Simulation summary

Mo3Nb2Ti (Cmmm, orthorhombic) was studied in HSE06, where its volume equals 16 Å^3/atom.
Within r2SCAN, PbCdS2 (P4/mmm, tetragonal) is found to have a volume of 24 Å^3/atom.